Calculated properties

crystal  symmetry  method  remark  E_f [eV/atom]
monoclinic Cr2WB3  C2/m, no. 12  r2SCAN  doubtful: it includes the strain energy of another functional's geometry  -0.36
TlBiI4  Cmmm  PBE  doubtful: it includes the strain energy of another functional's geometry  -0.62
tetragonal Sc2O2Te  I4/mmm, no. 139  PBEsol  -  -2.84
orthorhombic Zr2CaBaO6  Imm2, no. 44  PBEsol  doubtful: it includes the strain energy of another functional's geometry  -3.48